First-principles data

RPBE//r2SCAN+rVV10 gives an inhibitor layer of CF3COOH (bound by CF3COOH → C2OF3* + O* + ½ H2) on bare Mo(110) (1.54 nm² cell) (remark: r2SCAN+rVV10 missed its lab check on layers' densities and losses; the first product reacted further) a saturation coverage (until sites run out or further molecules gain over 2.0 eV less than the first) of 3.3 molecules per nm².
PBEsol + non-self-consistent spin-orbit coupling on rescaled r2SCAN geometries predicts that a free-standing 0.91 nm thick (110) film of WSi$_2$ (I4/mmm, no. 139) (4 monolayers) has a density of states at the Fermi level of 0.484 states/(eV atom).